| Compound | System | Theory | Remark | (+4/+3) charge transition level above the VBM of amorphous In2O3 [eV] |
|---|---|---|---|---|
| V_O with added N near the a-HfO2/a-In2O3 interface | 1.0 Å into the amorphous HfO2 from interface 1 | DFT-r2SCAN | one site in one model; a metastable level in HSE06; the defect moves or rebonds away from this site; includes a wider rearrangement of the stack; the same calculation in HSE06 missed its lab check | 1.11 |